DFT results

[r²SCAN] quartz (SiO₂) (No. 154), S–N complex (S(O)–N(O)), in the q = +1 charge state: net Bader charge of one oxygen atom located 4.5 Å from the centre of the defect = -1.60 e
[r²SCAN on r²SCAN+rVV10 geometries] fluorinated (1̄11) facet of m-HfO₂ (θ_F = 18.3 nm⁻²), O atom (bonded to H and C, and to Hf of the surface; donating an H bond to F) of intact adsorbed EtOH, adsorption density 0.76 nm⁻² (remark: the surface is metastable, as it has a lower form; a bond of the surface opens): net Bader charge of the oxygen atom in the ground state = -1.24 e, net Bader charge of the core-ionized oxygen atom, core-hole charge included = -0.77 e, Bader electron gain ΔN of the adsorbate in response to core ionization (overestimates the transferred charge) = 0.18
[r²SCAN on r²SCAN+rVV10 geometries] clean (0001)-oriented α-Al₂O₃ surface, surface O atom (bonded to 3 Al, and to C of the adsorbate; level with the adsorbate-free surface's top heavy atom) beside intact adsorbed CO2, adsorption density 0.73 nm⁻²: net Bader charge of the oxygen atom in the ground state = -1.43 e, net Bader charge of the core-ionized oxygen atom, core-hole charge included = -0.84 e